DFT results

1. Ti3TaC4 (Pm-3m): DFT (r2SCAN) shear modulus 217 GPa, elastic modulus (E) 520 GPa